Computed values

GGA-PBEsol predicts that HfNi2Si2 (I4/mmm) has a density of states within about 0.2 eV of the Fermi level of 0.524 states/eV per atom.
LDA+SOC predicts that hcp Ru (P63/mmc) has a density of states within about 0.2 eV of the Fermi level of 0.835 states/eV per atom and a mean Fermi velocity of 6.291 10⁵ m/s.